| Crystal | System | Functional | E$_{surf}$ [J m⁻²] |
|---|---|---|---|
| K2NiF4-type K$_{2}$ZnF$_{4}$ | (100) facet, 10.2 Å film | r2SCAN meta-GGA | 0.44 |